Simulation summary

ordered Ba0.5Sr0.5InN (space group Imma) was studied in r2SCAN, where its volume equals 22.4 A^3/atom.

Al3MnRh2 (space group P4/mmm) ((110) plane strained biaxially by +2%) was studied in TPSS, where its calculated Eg equals 0.00 eV.

Within vdW-DF-cx, Cs2LiAlCl6 (space group Fm-3m) (+0.75% biaxial strain in the (111) plane) (remark: without LO-TO splitting) is found to have a highest-frequency Γ mode without LO–TO splitting of 347 cm^-1.

Within r2SCAN, AuPdSnZr (space group F-43m) (remark: without LO-TO splitting) is found to have a highest-frequency Γ mode without LO–TO splitting of 141 cm^-1.